Computed values

At the PBEsol ΔSCF on HSE06 geometries level, a Si atom (bonded to 1 H at 1.47 Å and 3 O at 1.63 to 1.65 Å; 1.6 Å from the defect's centre; 2.6 Å into the amorphous SiO2 from the interface) at an O dangling bond (backed by one Si) (charge 0; spin moment 1 μB; 4.2 Å into the amorphous SiO2 from the interface) in a stack of SiO2/Si(111) (remark: atoms' shifts narrowly missed their lab check; one small model of the interface; atoms move off their sites; the defect has rebonded away from its first site; the frozen core made Si's shifts 12% too large in test molecules; includes this model's interface dipole) shows an initial-state (IS) core-level shift ΔEIS of Si 2p, with the mean binding energy inside the defect-free silicon taken as zero of 1.17 eV and a Si 2p final-state shift, referenced to the mean peak position in the interior of the pristine Si of 2.01 eV.
At the r²SCAN+rVV10//rev-vdW-DF2 level, the reaction CH2C(CH)N* → CHC(CH)N* + H* on Co/Si-terminated CoSi2(110) (remark: not checked against measurements) shows a reaction energy with each species adsorbed separately of 0.28 eV.